compound	space group	system	method	result
hexagonal Ge2 Si1 Ti3 W3	P-62m	-	TPSS	atomic volume 15.3 A^3/atom
rhombohedral Ag3 Bi6 Ni2 Pt1	R-3	biaxially strained by -1% in the (0001) plane	r²SCAN	lattice parameter a 7.466 Å; unit-cell edge length c 17.20 Å; mass density 11.34 g/cc; avg. NN distance rNN 2.765 Å; shortest Pt nearest-neighbour distance 2.833 Å; first-shell Pt bond distance (max.) 2.868 Å